{"formula": "H interstitial close to the Ge(001)/GeO2 interface", "case": "depth 7.7 Å in Ge (interface 2), bonded to 2 Ge in charge state +1 and to 1 Ge in charge state -1", "xc": "r2SCAN meta-GGA", "remark": "one site in one model; a metastable level in HSE06; its depth differs with its charge; the same calculation in HSE06 missed its lab check", "thermodynamic charge-state transition energy (0/-1) from the top of the germanium valence band [eV]": 0.11}